1. tetragonal ScGaAlN3 (space group I4mm), uniaxial strain ε = -0.8% along [001]: r2SCAN V/N 10 Å^3/atom
2. trigonal HfTa2V3C3 (space group P3m1): PET-OMat-S (machine-learned potential) V/N 13 Å^3/atom
3. tetragonal LaCoGe (space group P4/nmm): BEEF-vdW net spin moment 0.2 μ_B/atom
4. LiCd2InS4 (space group I-42m): HISS calculated energy gap 3.2 eV
5. hexagonal NiAl2 (space group P-62m): r2SCAN V/N 13 Å^3/atom
6. cubic SrPt4Ag (space group F-43m): PBEsol bulk resistivity at room temperature 28 uOhm cm
7. SrGeO2 (space group Pmmn): r2SCAN hole conductivity effective mass (directional harmonic mean) 3.168 m₀
8. tetragonal Sc8Zr2ZnHg (space group I4/mmm): r2SCAN electronic DOS in a window of about ±0.4 eV centered on the Fermi energy 1.274 states/eV per atom